Computed values

Compound & Case & Theory & Remark & Result \\
\hline
neutral Co atom interacting with a neutral Te atom in vacuum & lowest electronic state found, head-on collision, by centre-of-mass energy & scalar-relativistic ωB97M-V & not checked against measurements & distance of closest approach (at 1000 eV) 0.622 Å; distance of closest approach (at 3000 eV) 0.4479 Å \\
neutral Ni atom interacting with a neutral Cd atom in vacuum & lowest electronic state found, head-on collision, by centre-of-mass energy & scalar-relativistic Hartree-Fock & not checked against measurements & distance of closest approach (at 3000 eV) 0.4425 Å \\